{"formula": "an N dangling bond (backed by two Si) with added H near the interface of Si3N4 on the polar faces of Al0.25Ga0.75N", "case": "5.4 Å into the amorphous Si3N4 from interface 1, the metal face, (0001), of Al0.25Ga0.75N against Si3N4", "xc": "r2SCAN", "remark": "one site in one model; a lower structure may be missing; not checked against measurements", "BE w.r.t. free H atom (positive = bound, midgap EF in Al0.25Ga0.75N) [eV]": 4.64, "E_bind(H) (isolated-atom reference, exothermic positive, EF = E_CBM of Al0.25Ga0.75N) [eV]": 3.24}
{"formula": "C on Ga's site with added H near the interface of Al2O3 on GaN(0001)", "case": "1.3 Å into the GaN from interface 1, the Ga face, (0001), of GaN against Al2O3", "xc": "HSE06", "remark": "one site in one model; the passivant doesn't stay bonded at the defect; not checked against measurements", "binding energy Eb referenced to an isolated H atom, positive for a bound state, with the defect charge unchanged at +1 [eV]": 2.54}
{"formula": "N vacancy plus H close to the interface between Si3N4 and a polar face of GaN", "case": "6.0 Å from the Si3N4/N-face GaN(000-1) interface (interface 2), on the GaN side", "xc": "HSE06", "remark": "one site in one model; the passivant doesn't stay bonded at the defect; not checked against measurements", "binding energy Eb referenced to an isolated H atom, positive for a bound state, with the defect charge unchanged at +2 [eV]": 3.30, "binding energy of H in the p-type limit (EF at the GaN VBM, free-atom reference, positive if bound) [eV]": 2.96, "BE w.r.t. free H atom (positive = bound, midgap EF in GaN) [eV]": 2.00}
{"formula": "O vacancy plus H close to the interface between SiO2 and a polar face of GaN", "case": "SiO2/GaN interface #1 (Ga-polar, (0001)), 5.8 Å on the amorphous SiO2 side", "xc": "HSE06", "remark": "one site in one model; includes a wider rearrangement of the stack; not checked against measurements", "binding energy Eb referenced to an isolated H atom, positive for a bound state, with the defect charge unchanged at +1 [eV]": 4.16}
{"formula": "H at an O vacancy near the interface of SiO2 with the polar faces of 4H-SiC", "case": "in a-SiO2 2.6 Å from interface 1, the Si-face 4H-SiC(0001)/a-SiO2 interface", "xc": "HISS", "remark": "one site in one model; the passivant doesn't stay bonded at the defect; not checked against measurements", "binding energy Eb referenced to an isolated H atom, positive for a bound state, with the defect charge unchanged at 0 [eV]": 2.44, "H binding energy Eb (vs. free atom, positive = bound, EF at the 4H-SiC VBM) [eV]": 2.20, "H binding energy Eb (free-atom reference, positive if bound, EF at 4H-SiC midgap) [eV]": 2.44, "hydrogen binding energy referenced to the isolated atom in the n-type limit (Fermi energy at the CBM of 4H-SiC, positive if favorable) [eV]": 3.09}